Zn2HgCdTe4 [Cm, No. 8], -1% [100] uniaxial strain by r2SCAN → lowest Γ-point phonon frequency excluding acoustic modes (imaginary reported as negative) 23.28 cm-1
BiLiH6 [P312, No. 149] by PBEsol → lowest Γ-point phonon frequency excluding acoustic modes (imaginary reported as negative) 113.3 cm-1
KGeNO [Pmmn, No. 59] by HSE06 → lowest Γ-point phonon frequency excluding acoustic modes (imaginary reported as negative) -399.3 cm-1
ZrHfCGe [P-6m2, No. 187] by MACE-MPA-0 (machine-learned potential) → lowest Γ-point phonon frequency excluding acoustic modes (imaginary reported as negative) 63.09 cm-1